First-principles data

compound & symmetry & experimental value & method & cell length a [Å] & unit-cell parameter c [Å] \\
\hline
RbPb2Br5 & I4/mcm & a = 8.43, c = 14.5 Å (K3_4) & HSE06+D3 & 8.327 & 14.252 \\